First-principles data

* Gd15O40Si8Ti (space group P1, No. 1): r²SCAN (remark: the magnetic order is undecided) magnetization M 0.56 μB/atom
* Cs3CuO6Ti2 (space group P1, No. 1): r²SCAN mean atomic volume 23.4 Å3/atom
* F4ORbSb (space group P4/m, No. 83): r2SCAN+rVV10 mean atomic volume 16.8 Å3/atom
* LaNi2Rh3 (space group P6/mmm, No. 191): r²SCAN mean atomic volume 16.0 Å3/atom
* Rh2SnAs (space group P21/m), (11-1) surface: r2SCAN+rVV10 work function Φ 4.60 eV
* ordered ScSb0.25As0.75 (space group Pmm2, No. 25), spin polarization neglected: r2SCAN+rVV10 ΔHf -1.17 eV/atom
* GePt5Sc (space group P4/mmm, No. 123), (113) surface plane: r²SCAN γ_surf 1.81 J/m²
* CuLi2P (space group P63/mmc, No. 194), (0001) surface plane: RPBE (remark: on (0001), O next to Li, H to P) RPBE dissociative adsorption energy of H2O (adjacent fragments) -0.38 eV
* CuO5V2 (space group P1, No. 1), He interstitial defect (He(i)): r²SCAN He–host binding energy for a single guest atom -0.47 eV, partial atomic volume of a single added He atom 2.1 Å3, change in total magnetization of the cell upon insertion of one He atom 0.00 Bohr magnetons
* AsPd3 (space group P42/n, No. 86): HSE06 ΔHf -0.49 eV/atom
* Al4C4Si (space group P63mc, No. 186), (10-11) surface plane: r²SCAN (remark: may be polar) γ_surf 2.06 J/m²
* Ba8BiO24W3Zn4 (space group Pm-3m, No. 221), (111) surface plane: r²SCAN (remark: perhaps lowered by a distortion) γ_surf 0.96 J/m²
* Cs7F23MgTe5 (space group P-1, No. 2), (010) surface plane: r2SCAN+rVV10 (remark: from the mean of two faces 1.5 eV apart) ionization potential (semilocal DFT) 3.97 eV, electron affinity (semilocal DFT) 2.01 eV
* Ge2O6Si (space group C2/m, No. 12): r2SCAN+rVV10, averaged at 300 K average hole effective mass 2.61 m_e
* TlSbO3 (space group R3m): HSE06 theoretical lowest direct bandgap 2.17 eV
* B8C8Nd7S2SeTe2 (space group P1, No. 1): r2SCAN+rVV10 volumetric mass density 6.18 g cm⁻³, energy relative to competing phases 25 meV/atom, DOS at EF 0.15 per eV per atom